| compound | symmetry | case | theory | remark | result | experiment |
|---|---|---|---|---|---|---|
| isolated neutral Os–Os atom pair | - | lowest electronic state found, relative to the separate atoms | scalar-relativistic MP2 | not checked against measurements; lacks spin-orbit coupling, which matters here; far from CCSD(T), as second order isn't enough | interaction energy (1.5 Å apart) 16.51 eV; interaction energy (1.6 Å apart) 5.974 eV; interaction energy (1.8 Å apart) -4.091 eV; interaction energy (2 Å apart) -7.457 eV | - |
| rearranged NH₂/NH-functionalized a-Si₃N₄ surface | - | recoil ejection of Si(NH2) from the surface, kick along the outward normal to the group Si(NH2) as a whole, which has 3 Si-N bonds to the surface and whose Si lies 2.25 Å below the highest atom, 1.16 nm² cell at 0 K, one trajectory after a recoil of 15.18 eV | r2SCAN molecular dynamics | a learned potential made the glass | kinetic energy of the Si(NH2) along the normal (at 6.63 fs) 12.45 eV; kinetic energy of the Si(NH2) along the normal (at 14.79 fs) 7.36 eV; kinetic energy of the Si(NH2) along the normal (at 24.56 fs) 3.28 eV; kinetic energy of the Si(NH2) along the normal (at 43.01 fs) 1.05 eV; kinetic energy of the Si(NH2) along the normal (at 70.24 fs) 0.59 eV; kinetic energy of the Si(NH2) along the normal (at 97.23 fs) 0.58 eV | - |
| W | Im-3m, #229 | exchange of a solute Sn atom with a neighboring W vacancy, 2.74 Å jump with fractional vector 0.5, 0.5, 0.5 | r2SCAN meta-GGA | not checked against measurements | energy barrier 0.54 eV | - |
| amorphous SiO2 with 4.1 OH per nm² | - | reaction [C2H3O2]* + Ru(acac)2(CO)2 → [C2H3O2]Ru(acac)2(CO)* + CO (Ru(acac)2(CO)2 = bis(acetylacetonato)dicarbonylruthenium) at a full inhibitor layer of acetic acid (bound by AcOH + OH* → C2H3O2* + H2O; 3.4 per nm²), 1.45 nm² cell | rev-vdW-DF2//r2SCAN+rVV10 | not checked against measurements; one patch of a glass that a learned potential made; the separated products may be too high; the slab has a lower form | reaction energy (from the separated reactants to the separated products) 0.75 eV | - |
| a-In-Zn-O (cation ratio In:Zn = 1:2) | - | In atom (neighbours O at 2.05, 2.08, 2.10, 2.18 and 2.63 Å; nearest metal Zn at 2.89 Å; 2.15 Å from the defect) at an O vacancy (charge +1; the missing O was bonded to 2 In and 1 Zn; nearest metals Zn at 1.7 Å, In at 2.1 Å, In at 2.1 Å, Zn at 2.9 Å and Zn at 3.2 Å) | r2SCAN meta-GGA | a learned potential made the glass; this form is never the stable one in HSE06 | net s spin on the atom (in its PAW sphere) 0.003 electrons; net p spin on the atom (in its PAW sphere) 0.010 electrons; net d spin on the atom (in its PAW sphere) 0.013 electrons | - |
| gaseous SnI2⁺ | - | doublet, rearranged, cation of: tin diiodide | ωB97X-D3(BJ) | - | Hirshfeld charge on the Sn atom 0.65 e; Hirshfeld charge on each I atom 0.18 e; Hirshfeld spin population on the Sn atom 0.00; Hirshfeld spin population on each I atom 0.50 | - |
| Ni2Si | Pnma | (011) surface, outer planes as cut: Ni2/Ni2/Ni2/Ni2 at depths of 0.0/0.9/1.2/2.0 Å, axes: 5.0 × 3.7 × 7.0 Å | r2SCAN+rVV10//rev-vdW-DF2 | not checked against measurements | work function 4.33 eV | Ni2Si (Pnma): work function = 4.94 eV |
| Hf₀.₅Zr₀.₅O₂:Sr (Pca2₁, 3.12% cation-site substitution, 1.56% of O sites vacant for charge balance) | - | (111) film at -2% biaxial strain, one quasi-random Zr16Hf15SrO63 cell, single domain, axis 1 the long one and 3 along the polarization as counted from fluorite | GGA-PBEsol | not checked against measurements | elastic constant C11 399 GPa; elastic constant C22 373 GPa; elastic constant C33 359 GPa; elastic constant C23 126 GPa; elastic constant C13 132 GPa; elastic constant C12 165 GPa | - |
| the reactant complex of the gas-phase abstraction Al(CH3)2Cl + H → Al(CH3)2 + HCl | - | doublet | r2SCAN-D4//ωB97X-D3(BJ) | not checked against measurements | enthalpy at 298 K relative to the separated reactants -50.8 kJ/mol | - |
| aqueous cleavage of the Si-H bond of Si(OSiH3)2(SiH3)-H (a cluster model of silicon's native oxide) by water | - | 3 further explicit waters, in pure water, associative path | LC-ωPBE-D3(BJ)/SMD//B3LYP-D4 | this method missed its lab check; the change with temperature is unreliable | log10 of the Eyring rate per bond in s⁻¹ (80 °C, in pure water) -2.8; log10 of the Eyring rate per bond in s⁻¹ (160 °C, in pure water) -1.7 | - |
| the reaction cyclo[C(C)CHCHCHCH]* → CHCHCHCHCC* on Mo(110) | - | - | r2SCAN+rVV10//rev-vdW-DF2 | the same calculation in rev-vdW-DF2 missed its lab check | activation barrier from the adsorbed reactant 0.42 eV | - |
| aqueous oxidation of the Si-Ge bond of Si(GeH3)(OH)2-GeH3 (a cluster model of SiGe) by peracetic acid with HF | - | 3 further explicit waters, etchant at 1 mol/L, its parts already together, multistep oxidation | ωB97M-V/SMD//B3LYP-D4 | this method missed its lab check; ωB97M-V's barriers for Ge and SiGe are far above those from measured etch rates | Gibbs energy barrier at 25 °C (largest rise from the reactants or any minimum reached first) 81.5 kJ/mol; log10 of the Eyring rate per bond in s⁻¹ (25 °C, 1 mol/L of preassociated etchant) -1.5 | - |
| gaseous TaMe | - | name: methyltantalum | ωB97M-V without VV10//ωB97X-D3(BJ) | - | dipole moment 0.37 D | - |
| AlNiHf | P-62m, #189 | r2SCAN structure | HSE06 hybrid DFT | - | mean Fermi velocity 5.81 ×10⁵ m/s | - |
| the gas-phase reaction CH2CO → CH2 + CO | - | - | r2SCAN+rVV10//PBE0-D3(BJ) | not checked against measurements | reaction enthalpy at 298 K 346.7 kJ/mol | - |
| V | Im-3m, #229 | vacancy-trapped hydrogen, H next to 5 V, including the vacancy's formation, H taken from H2 gas | r2SCAN+rVV10 on rescaled r2SCAN geometries | not checked against measurements; run without spin, though r2SCAN would give the crystal moments | solution energy (without zero-point energy) 1.86 eV; solution energy (with zero-point energy from r2SCAN) 1.91 eV | - |